{"formula": "PdNiGe", "sg": "P-62m, no. 189", "xc": "r2SCAN", "first-step mass gain due to S uptake [%]": 13.5}
{"formula": "Pt5Fe2Hf", "sg": "P4/mmm, no. 123", "xc": "r2SCAN", "first-step mass gain due to S uptake [%]": 12.7}
{"formula": "AlPt8Fe3", "sg": "C2/m, no. 12", "xc": "r2SCAN", "first-step mass gain due to S uptake [%]": 5.5}